DFT results

## Pd at the coincidence-lattice interface between Cu(111) and Si-terminated 3C-SiC(111), 1 solute per 0.72 nm², 13:9 surface unit cell match, twist angle 13.9°, SiC strain -1.4% and -1.4%
DFT-r2SCAN results
remark: not checked against measurements; an idealized interface, with no sites tried inside the SiC; the conductor would break within itself first
solute segregation energy to the free Cu fracture surface relative to a substitutional site in bulk Cu (negative if bound): -0.18 eV

## hafnon (HfSiO4), boron atom occupying a silicon lattice site
DFT-r2SCAN results
QTAIM charge of the B atom with the defect in the +1 charge state: 2.42 e
QTAIM charge of the B atom with the defect in the -1 charge state: 2.43 e

## gas-phase reaction Ag(NEtMe) → AgH + MeN=CHMe
PBE0-D3(BJ) results
remark: not checked against measurements
heat of reaction at 298 K (ΔH, negative if exothermic): 28.3 kJ mol⁻¹
entropy change of the reaction at 298 K and 1 bar: 141 J/(mol K)

## self-trapped holes (a peroxide at charge +2) in amorphous In-Ga-Zn oxide (In:Ga:Zn = 1:3:2), on atoms within a few Å of an O site at the top of the valence band, originally bonded to Zn at 1.89 Å, Zn at 1.98 Å, In at 2.04 Å
DD-PBE0 results
remark: a learned potential made the glass; not checked against measurements, and a related check on crystals missed; a single hole may be bound too weakly; one site in one model
trap depth Ec − Et (2+/1+): 2.32 eV
trap depth Ec − Et (1+/0): 2.29 eV
trap level Et − Ev (2+/1+): 1.54 eV
trap level Et − Ev (1+/0): 1.57 eV

## Ga on Sn's site in free-standing monolayer SnS (puckered)
r2SCAN+rVV10 + SOC results
remark: one charge is never the lowest in HSE06 (negative U); such values missed their lab check
trap level Et − Ev (1+/0): 0.96 eV
trap depth Ec − Et (1+/0): 0.83 eV
Fermi-level position of the +1/0 charge-state transition, with the vacuum level as zero: -4.00 eV
trap level Et − Ev (0/1-): 1.02 eV
trap depth Ec − Et (0/1-): 0.77 eV
Fermi-level position of the 0/-1 charge-state transition, with the vacuum level as zero: -3.95 eV

## fluorosilicate glass (SiOF) with 7 atomic percent fluorine (model composition Si36F8O68), one NH3 molecule, most stable site in a single supercell, center 2.38 Å from the nearest unperturbed host atom, shortest guest–host distance d(N–Si) = 2.05 Å
r2SCAN on r2SCAN+rVV10 geometries results
remark: not checked against measurements; the glass is a bond-switching model
incorporation energy relative to the isolated gas species (negative if bound): -0.41 eV

## rs-GaN with 18.8% Si and 6.25% charge-compensating vacancies on the cation sites, no applied stress, one SQS realization with cell contents Ga36Si9N48
DFT (LDA) results
remark: not checked against measurements
a lattice parameter: 4.136 angstrom

## N in place of one Si atom in the top plane of the Si/Ti-terminated C54-TiSi2(131) surface, axes a < b < c, N relaxes off the site
rev-vdW-DF2 results
remark: this method missed its lab check on pure metals; metastable, as a structure with a displaced host atom lies lower
substitutional incorporation energy (N source: gaseous NH3 minus 3/2 H2, Si sink: crystalline Si): 0.75 eV
energy of segregation from the corresponding site 4.6 Å deep to this site (negative if favorable): -1.79 eV